{"formula": "a-InGaZnO4 (cooling rate 3 K/ps)", "case": "Ga atom (bonded to 5 O at 1.90 to 2.02 Å), quenched structure 8, no defects", "xc": "r²SCAN with semicore states", "remark": "such values missed their lab check; a learned potential made the glass", "⁷¹Ga QCC (C_Q) [MHz]": 11.1}